Computed values

crystal & space group & case & theory & remark & result \\
\hline
A15 GaNb$_{3}$ & - & - & vdW-DF & - & electronic density of states near the Fermi level (within about 0.4 eV) 1.237 states/eV per atom \\
AlInSTe$_{2}$ & - & substitutional I on the Te site (6-fold site) in a sheet, 7.14% I & PBEsol & - & electronic density of states near the Fermi level (within about 0.4 eV) 0.265 states/eV per atom \\
Ti$_{2}$HfN$_{3}$ & P-3m1 & - & PW91 & - & electronic density of states near the Fermi level (within about 0.4 eV) 0.387 states/eV per atom \\
Co2NiSi6 & P-3m1 & Li substituting for Ni, 1 in 4 & PBEsol & doubtful & electronic density of states near the Fermi level (within about 0.4 eV) 0.233 states/eV per atom \\
Zr2InC MAX phase & P63/mmc & Al substituting for In, 12.5% Al & PBEsol & - & electronic density of states near the Fermi level (within about 0.4 eV) 0.337 states/eV per atom \\
ZrHfC$_{2}$ & P4/mmm & substitutional Ti on the Zr site, 1 in 8 & PBEsol & - & electronic density of states near the Fermi level (within about 0.4 eV) 0.150 states/eV per atom \\
tetragonal WSi2 & I4/mmm & - & PW91 & - & electronic density of states near the Fermi level (within about 0.4 eV) 0.138 states/eV per atom \\
PbSi$_{11}$ & P3m1 & substitutional As on the Si site (site 5 of 11), 1 in 44 & PBEsol & - & electronic density of states near the Fermi level (within about 0.4 eV) 0.150 states/eV per atom \\
SnCu$_{6}$Si & Pmm2 & - & rSCAN & - & electronic density of states near the Fermi level (within about 0.4 eV) 0.243 states/eV per atom \\
PtMnSb & F-43m & neutral Sb on the Mn site, 24-atom cell & r2SCAN & - & electronic density of states near the Fermi level (within about 0.4 eV) 0.307 states/eV per atom; near-E$_{F}$ spin polarization 24.26 %; net spin magnetisation per cell 29.7 μ_B; maximum local spin moment 4.146 μ_B \\
V$_{2}$Si$_{3}$C$_{5}$ & P3m1 & substitutional Sb on the Si site (site 2 of 3), 1 in 12 & r2SCAN & - & electronic density of states near the Fermi level (within about 0.4 eV) 0.335 states/eV per atom; near-E$_{F}$ spin polarization 25.72 %; net spin magnetisation per cell 2.775 μ_B; maximum local spin moment 0.313 μ_B \\
AgAuPd$_{2}$ & P2/m & - & PBE & - & electronic density of states near the Fermi level (within about 0.4 eV) 0.553 states/eV per atom \\
Ru2Al3 & I4/mmm & - & PBE & - & electronic density of states near the Fermi level (within about 0.4 eV) 0.326 states/eV per atom \\
TiHfSi$_{4}$ & F222 & neutral O at an interstitial site, 36-atom cell & PBEsol & - & electronic density of states near the Fermi level (within about 0.4 eV) 0.324 states/eV per atom \\
Nb$_{2}$O$_{3}$Se & P3m1 & under -3% of biaxial strain in the (0001) plane (on the ordered crystal's own axes) & LDA (VWN) & doubtful & electronic density of states near the Fermi level (within about 0.4 eV) 0.774 states/eV per atom \\
Hf$_{2}$Te$_{3}$S$_{3}$ & - & 2D form & PBE & - & electronic density of states near the Fermi level (within about 0.4 eV) 0.196 states/eV per atom \\